DFT results

unsupported (001) slab of rutile GeO2 (space group P42/mnm) containing 10 cation layers, 2×2 supercell, 4 HF adsorbed on each surface per 78 Å² cell / r2SCAN+rVV10 (remark: not checked against measurements) / surface stress along the cell's 8.81 Å edge (positive if tensile) -0.64 N/m / surface stress perpendicular to the cell's 8.81 Å edge (positive if tensile) -0.64 N/m / magnitude of the shear surface stress along the cell's 8.81 Å edge 0.00 N/m